Calculated properties

Compound, Space group, Case, Method, Remark, Result
amorphous indium zinc oxide with an atomic In:Zn ratio of 1:3, -, "In atom (bonded to 5 O at 2.07 to 2.17 Å), no defects, quench #2", HSE06 on r²SCAN geometries, "such values missed their lab check, which had only other elements; a learned potential made the glass", ¹¹⁵In quadrupole coupling C_Q (eQV_zz/h) -150 MHz
the reaction CHCHC* → CCHC* + H* on Rh(111) precovered with 2.0 CN per nm², -, 1.01 nm² cell, harmonic transition-state theory on RPBE//rev-vdW-DF2, -, decadic logarithm of the forward rate coefficient in s⁻¹ at 200 °C 5.1; decadic logarithm of the forward rate coefficient in s⁻¹ at 300 °C 6.5; decadic logarithm of the forward rate coefficient in s⁻¹ at 400 °C 7.5; base-10 logarithm of the per-site reverse rate constant in s⁻¹ at 300 °C and unit coverages 8.8
gaseous [SiF2]2, -, -, PBE0-D3(BJ), -, "d_Si-F (central atom-ligand bond) 1.596 Å; intrinsic atomic orbital charge on the central Si 1.08 e; q_Bader(Si), central atom 1.72 e; intramolecular distance between the two central atoms 2.550 Å"
sinoite (Si2N2O), -, "V(O) center, M_tot = 0 μ_B at q = 0, M_tot = 1 μ_B at q = -1", HISS, -, configuration-coordinate difference ΔQ between the q = 0 and q = -1 equilibrium geometries 1.49 amu^½ Å; maximum atomic displacement between charge states 0 and -1 0.18 Å
otherwise Cl-covered Si(001) with a (2×1) reconstruction, -, "reaction SiHCl(g) → SiHCl* (addition to dangling bonds; the Si atom bridges the two sites) at the two atoms of one dimer (bare Ge and bare Ge), in-plane supercell area 2.36 nm²", r²SCAN+rVV10, -, zero-point vibrational energy (ZPVE) correction to the reaction energy of the product relative to the separated reactants 0.11 eV
bare bixbyite In2O3(111), -, "reaction SiMe3(NMe2) → SiMe3* + NMe2* (dissociative adsorption), 1.78 nm² cell", rev-vdW-DF2//r²SCAN+rVV10, r2SCAN+rVV10 missed its lab check on barriers, "energy barrier measured from the adsorbed state 0.70 eV; TS energy vs. separated reactants -0.42 eV; backward reaction barrier 1.35 eV; Ea,overall (largest energy increase from any state to a later one) 0.70 eV"
the reaction CHCHCHCCH* → CHCCHCHC* + H* on Ru(10-11), -, -, r²SCAN+rVV10//rev-vdW-DF2, the same calculation in rev-vdW-DF2 missed its lab check, activation barrier relative to the adsorbed reactant 0.38 eV
the aqueous cleavage of the Si-C bond of Si(CH2SiH3)(OH)2-CH2SiH3 (a cluster model of SiC or SiCO) by F⁻, -, "3 further explicit waters, etchant at 1 mol/L, associative path", LC-ωPBE-D3(BJ)/SMD//B3LYP-D4, this method missed its lab check, "ΔG of the reactant complex vs. separated reactants (25 °C) 24.6 kJ/mol; ΔG_TS1 relative to the sum of the isolated reactants (Si–F bond making, T = 25 °C) 57.6 kJ/mol; G(adduct intermediate) − G(separated reactants) at 25 °C 58.0 kJ/mol; Gibbs energy at 25 °C of the second transition state, where the Si–C bond is cleaved and hydrogen is transferred, referenced to infinitely separated reactants 162.4 kJ/mol; product-complex free energy at 25 °C, referenced to the free reactants -41.1 kJ/mol"
amorphous In-Ga-Zn oxide (In:Ga:Zn = 1:3:6), -, "O atom (bonded to 2 Ga and 2 Zn; 3.65 Å from the defect) at interstitial H (charge -1; as H on metal; nearest metals Zn at 1.6 Å, Ga at 2.4 Å, Zn at 2.8 Å, Zn at 2.9 Å and Zn at 3.0 Å)", r2SCAN, such values missed their lab check; a learned potential made the glass; usually not the lowest form at this charge, nuclear quadrupole coupling constant C_Q of ¹⁷O 4.26 MHz; quadrupole asymmetry parameter η 0.60
clean W(110), -, "reaction HfCp(NMe2)3 → Hf(C5H5)(NMe2)2* + NMe2* (HfCp(NMe2)3 = (cyclopentadienyl)tris(dimethylamido)hafnium) at a full inhibitor layer of acetylacetone (enol) (bound by Hacac → C5H7O2* + ½ H2; 2.7 per nm²), surface cell area 1.48 nm², p = 10 Pa", transition-state theory on rev-vdW-DF2//r²SCAN+rVV10, "not checked against measurements; from a constrained structure, not a true saddle; the final products' energy is unknown; with estimated vibrations", "base-10 logarithm of the per-site net rate in s⁻¹ at 150 °C, assuming no competing reactions -72.5; base-10 logarithm of the per-site net rate in s⁻¹ at 250 °C, assuming no competing reactions -60.0; base-10 logarithm of the per-site net rate in s⁻¹ at 350 °C, assuming no competing reactions -51.5"
B–O bond cleavage in B(OH)2-OB(OH)2 (a cluster model of B2O3) by H3PO4 in aqueous solution, -, "3 extra explicit H2O, [etchant] = 1 M, associative pathway", ωB97M-V/SMD//B3LYP-D4, this method missed its lab check, electronic energy ΔE of the product complex referenced to the free reactants -47.9 kJ/mol
the reaction HCOOH* → CHOH* + O* on Mo(110) precovered with 1.7 PhEt per nm², -, "1.75 nm² cell, PhEt: ethylbenzene", RPBE//rev-vdW-DF2, the search may have missed a lower arrangement of the layer, activation barrier relative to the adsorbed reactant 0.45 eV; ETS − E(separately adsorbed products) 1.64 eV
"HCl adsorbed on Ge(110), with one H on each top Ge atom", -, "coverage 0.74 per nm², intact", ωB97M-V//r²SCAN+rVV10, not checked against measurements, Ead (negative values indicate attraction to the surface) -0.14 eV
OH-terminated α-cristobalite SiO2(101) bearing 4.9 single Si–OH groups per square nanometer, -, "C atom (in C4H12N2Si; bonded to 3 H and N; one of 4 alike) of the adsorbed product of the step O-SiH(NMe2)2* + H → O-Si(NMe2)2* + H2 (earlier: SiH(NMe2)3 binds at O-H and loses NMe2 as HNMe2), adsorbed at a surface density of 0.61 × 10¹⁴ per cm²", HSE06 ΔSCF on r²SCAN+rVV10 geometries, "its lab check passed, but had no case like this; the product may have lower forms", "C 1s core ionization energy (relative to the vacuum level of the surface with no adsorbate, calibrated using one experimental peak) 291.14 eV"
clean Ge(111)-2×2 with adatoms, -, "neutral C atom on Ge's site, 1.66 nm² cell", rev-vdW-DF2//r²SCAN+rVV10, r2SCAN+rVV10 missed its lab check, "segregation energy from the sixth atomic layer to an adatom's place (negative if favourable) 1.44 eV; segregation energy from the sixth atomic layer to the top atomic layer (a site that bears an adatom) (negative if favourable) 0.49 eV; segregation energy from the sixth atomic layer to the top atomic layer (a threefold site) (negative if favourable) 0.00 eV; segregation energy from the 6th to the 2nd atomic layer, negative if favorable -0.23 eV; E_seg (layer 6 → layer 3), negative if favorable -0.13 eV"
MoP2, #36, r2SCAN-optimized geometry with lattice parameters a < c < b, PBEsol, -, ⟨vF⟩ 4.19 ×10⁵ m/s
amorphous HfO2 with 6.7 OH per nm², -, "surface O atom (bonded to 2 H and Hf; donating an H bond to O; 1.1 Å below the adsorbate-free surface's top heavy atom) beside reacted MoOCl4 (split into Cl3MoO (on O) and Cl (on Hf)), coverage 0.84 per nm²", r²SCAN+rVV10, "one small patch, and a learned potential made the glass; other products may be lower", shortest O–H bond length 0.96 Å; length of the longest oxygen–hydrogen bond 1.02 Å; length of the O–Hf bond 2.20 Å; H···O distance as donor D in D–H···O 1.49 Å
CHCHC(CHC)CHC* + O* → CCHC(CHC)CHC* + OH* step on the (0001) surface of Co, -, -, rev-vdW-DF2, not checked against measurements, energy of reaction with all species adsorbed separately 0.33 eV
polar orthorhombic (Pca21) HfO2 with Ti on 6.25% of the cation sites, -, "(111) film at -1% biaxial strain, one quasi-random Hf30Ti2O64 cell, uniform polarization reversal with oxygen crossing the cation planes, through Pbcm", PBEsol, not checked against measurements, "energy barrier for polarization reversal 146.2 meV per formula unit; energy offset of the reversed-polarization state from the starting state, without dopant migration -1.5 meV per formula unit; half the switched polarization along c 67.0 μC cm⁻²"
gaseous WCl4(NH2)⁻, -, "triplet, anion of: amidotetrachlorotungsten", PBE0-D3(BJ)//ωB97X-D3(BJ), "the singlet is spin-contaminated, so the true gap is probably about twice this", E(singlet) − E(triplet) 0.34 eV
intermediate in the aqueous cleavage of the Si-N bond of Si(NH2)3-N(SiH3)2 (a cluster model of silicon nitride) by water (helped by F⁻), -, "3 further explicit waters, etchant at 1 mol/L, associative path; at this point: adduct", ωB97M-V/SMD//B3LYP-D4, -, "Wiberg bond index of the Si–N bond to the leaving group 0.60; IAO charge on the central Si atom 1.71 e; q_IAO(leaving N) -1.32 e; WBI(Si–O, new bond) 0.67"
amorphous InGaZnO4 of low density (5.53 g/cm³), -, "O atom (neighbours Ga at 2.12 Å (which has 5 O), In at 2.12 Å (6 O), In at 2.17 Å (5 O), In at 2.18 Å (4 O); 3.75 Å from the defect) at an O vacancy holding one H (charge 0; as H on metal; the missing O was bonded to 4 In; nearest metals In at 2.1 Å, In at 2.2 Å, In at 2.6 Å, In at 2.7 Å and Ga at 3.6 Å)", LAK on r²SCAN geometries, a learned potential made the glass; this form is never the stable one in HSE06, s-like net spin within the atom's PAW radius 0.004 electrons; p-projected spin density integrated over the atomic PAW sphere 0.056 electrons
a Si dangling bond (backed by two N and one O) near the interface of Si4O5N2 on Si(001), -, "4.1 Å into the amorphous Si4O5N2 from interface 1, total charge 0, reaction: Si-H + HF → Si-F + H2", RPBE, one path at one site in one model; an end point may not be fully relaxed; not checked against measurements, IS energy vs. isolated neutral passivated site + HF(g) 0.14 eV; reaction energy ΔEr with non-interacting reactants and non-interacting products -0.90 eV
the D022 Al3Nb(112) / 7 atomic planes of Ta-terminated rock-salt TaN(111) / D022 Al3Nb(112) junction, -, "listed from the bottom up, matched at 3:10:3 surface cells, strained by up to 1.4%, each crystal's close-packed rows turned from the last one's by 28° then 28°, the two leads aligned", LAK + Landauer transport, "the same calculation in r2SCAN missed its lab check on sharp joins of pure metals; an idealized interface; sensitive to the cell, as the crystal has few channels; a lower structure may exist", AR 19.6 fΩ m²; R̄ 65.0 %; area-normalized Landauer conductance 0.03323 ×10¹⁵ S/m²
"α-phase Al2O3(0001) surface after hydroxylation, with an areal density of bridging OH of 15.3 nm⁻²", -, "reaction O-H* + O-SiH2(NEt2)* → (O)2SiH2* + HNEt2 (later ligand exchange; following O-H* + SiH2(NEt2)2 → O-SiH2(NEt2)* + HNEt2; the grafted Si is bonded to one O of the surface), in-plane supercell area 1.37 nm²", ωB97M-V//r²SCAN+rVV10, r2SCAN+rVV10 missed its lab check on barriers; a higher saddle may lie on the way, "activation energy 0.92 eV; Eb,rev referenced to the adsorbed products 0.37 eV"
gas-phase dissociation GeH(OMe) → Ge(OMe) + H, -, -, r²SCAN-D4//ωB97X-D3(BJ), not checked against measurements, bond dissociation energy (BDE) at 0 K 2.83 eV
"clean Si(001)-2×1, with its top layer of Sb", -, "reaction Al (adatom) + Sb (top layer) → Al (top layer) + Sb (adatom) (incorporation of an adatom), 2.36 nm² cell", HSE06-D3(BJ)//r²SCAN+rVV10, "its k-points omit Γ, so the gap may be too wide", "computed gap of the thin slab with its surface states (with Al as an adatom) 0.93 eV; highest occupied level of the slab (with Al as an adatom, relative to vacuum) -4.81 eV; lowest unoccupied level of the slab (with Al as an adatom, relative to vacuum) -3.89 eV; computed gap of the thin slab with its surface states (with Al in the top layer, and the Sb atom that it displaced as an adatom nearby) 1.25 eV; highest occupied level of the slab (with Al in the top layer, and the Sb atom that it displaced as an adatom nearby, relative to vacuum) -5.53 eV; lowest unoccupied level of the slab (with Al in the top layer, and the Sb atom that it displaced as an adatom nearby, relative to vacuum) -4.28 eV"
Sn_2 cluster on the clean Ta-terminated θ-TaN(0001) surface, -, "adsorption only, no surface reaction", PBEsol, the same calculation in r2SCAN+rVV10 missed its lab check, energy of the heaped or upright form less the flat-lying form 2.99 eV
TiSi2, Fddd, "S trapped at a vacancy of Ti, S next to 4 Ti and 6 Si, one Si atom moved from its own site to a site of Ti", RPBE on rescaled r²SCAN geometries, not checked against measurements, "interstitial S–vacancy binding energy without zero-point correction (positive = attractive) 2.29 eV; vacancy trap binding energy for the sulfur interstitial (attraction positive, r2SCAN ZPVE included) 2.29 eV"
dissociative electron attachment to gas-phase CFCl yielding CF⁻ + Cl, -, -, r²SCAN-D4//ωB97X-D3(BJ), not checked against measurements, thermochemical threshold Eth(0 K) 2.80 eV
"cerium-doped o-Hf0.5Zr0.5O2 (Pbcn), dopant content 6.25% of cation sites", -, "epitaxially strained to the (111) plane of the polar phase at +2% biaxial strain, in its own lowest-energy orientation, single Hf15Zr15Ce2O64 SQS", r²SCAN+rVV10, -, "mean Ce charge state from Bader partitioning, positive for electron loss 2.43 e; mean Hf charge state from Bader partitioning, positive for electron loss 2.74 e; mean Zr charge state from Bader partitioning, positive for electron loss 2.70 e; mean O charge state from Bader partitioning, positive for electron loss -1.35 e"
amorphous indium gallium zinc oxide with an atomic ratio of In:Ga:Zn = 2:2:1, -, "O atom (bonded to 1 In, 1 Ga and 1 Zn at 1.81 to 2.05 Å), no defects, quench #3", r²SCAN with semicore states, such values missed their lab check; a learned potential made the glass, nuclear quadrupole coupling constant C_Q of ¹⁷O 5.98 MHz